When the (100) surface of Ga2Ta3 (P4/mbm) (13.7 Å film) is calculated with DFT (PBEsol), the E_surf is 2.96 J m-2.